DFT results

ordered Ba₀.₅Ca₀.₅S [P6₃/mmc] / PET-MAD-S 1.6+D3(BJ) (machine-learned potential) / volume: 27.1 Å³/atom
Ta4Pt [C2/m] / DFT-HSE06 / volume: 17.3 Å³/atom
Mg₂ScPd₃ [P4/mmm], [110] axis strained uniaxially by +3% / rev-vdW-DF2 / volume: 17.0 Å³/atom
TaGaAs [P4/nmm] / DFT-r2SCAN / volume: 16.9 Å³/atom